DFT results

Task: estimate the DFT-r2SCAN result for AlAsO4 (I-4).
Answer: most intense Raman peak 359 1/cm, area % of the strongest Raman peak 50, Raman efficiency (strongest line) 100 ×10⁻⁹ per cm per sr, total Raman scattering efficiency S 200 ×10⁻⁹ per cm per sr and ⟨ε∞⟩ 2.30